First-principles data

## HfZrO4 (No. 7), Br interstitial defect (Br_i), ordered alloy, at the energy minimum of the migration path
PBEsol results
remark: a rival form or path lies close; not checked against measurements
ΔV_rel (q = +1, E_F = E_V): 17.4 Å^3
relaxation volume in charge state +1 with the Fermi level at the conduction band minimum: 19.7 Å^3

## wet-etch reaction in which aqueous HF2⁻ breaks the Si-Si bond of silicon modeled as a Si(SiH3)2(OH)-SiH3 cluster, 1 further explicit water, etchant at 1 mol/L, associative path
ωB97M-V/SMD//B3LYP-D4 results
remark: this method missed its lab check; rough, as its top isn't a saddle; with so few waters the separated reactants lie too high, so the etchant seems too reactive
ΔE‡_elec(gas) contribution to ΔG‡ (25 °C): -81.6 kJ/mol
continuum solvation component of the Gibbs free energy barrier at 25 °C: 100.9 kJ/mol
ZPE contribution to ΔG‡ at 25 °C: 4.6 kJ/mol
ΔH_therm contribution to ΔG‡(25 °C): -0.7 kJ/mol
activation entropy term −TΔS‡ at 25 °C: 50.8 kJ/mol